Computed values

At the r2SCAN+rVV10 level, Si-doped polar orthorhombic HfO2 (Pca2₁) with Si on 3.12% of cation sites (σ = 0, Hf31SiO64 SQS (one configuration), homogeneous P reversal through P4_2/nmc) shows an anion switching displacement relative to the cations (mean) of 0.521 Å and a Z* of an anion averaged over its travel of -1.93 e.
At the r2SCAN+rVV10 level, Ge-doped polar orthorhombic Hf0.5Zr0.5O2 (Pca2₁) with Ge on 9.38% of cation sites (no applied stress, Zr15Hf14Ge3O64 quasirandom supercell (one configuration), homogeneous reversal via polar-spacer layer interchange) shows an anion switching displacement relative to the cations (mean) of 0.420 Å and a Z* of an anion averaged over its travel of -1.93 e.
At the r2SCAN+rVV10 level, vacancy-compensated Sc-doped Pca2₁ ZrO2, Sc on 6.25% of cation sites and vacancies on 1.56% of O sites ((111) layer under equibiaxial strain of +2%, one Zr30Sc2O63 special quasi-random cell, domain-wall-free switching with interchange of spacer and polar sublayers) shows an anion switching displacement relative to the cations (mean) of 0.477 Å and a Z* of an anion averaged over its travel of -1.96 e.
According to r2SCAN+rVV10, ZrO2 in the polar orthorhombic Pca2_1 structure with La replacing 6.25% and Si replacing 3.12% of the cations, charge-balanced by vacancies on 1.56% of the O sites (σ = 0, Zr29La2SiO63 SQS (one configuration), homogeneous P reversal through P4_2/nmc) has an anion switching displacement relative to the cations (mean) of 0.440 Å and a Z* of an anion averaged over its travel of -1.99 e.